Simulation summary

compound & symmetry & theory & mean electron effective mass [m_e] \\
\hline
TiCaO$_{3}$ & P4mm & r²SCAN+SOC & 0.67 \\
defect chalcopyrite Al$_{2}$CdTe$_{4}$ & - & RPBE+D3 & 0.31 \\